RuCuAl4 (R-3m) by PET-MAD-S 1.6 (machine-learned potential) → K_0 113 GPa
HfZrO4, (001)-cut slab, about 8 Å thick ({101} on the underlying tetragonal axes), with S for the outermost O by GGA-PBEsol → mean nearest-neighbour (NN) spacing 2.155 Å, vertical distance between the top and bottom atoms 7.802 Å, first-neighbor distance from a substitutional site to the film's host atoms 2.541 Å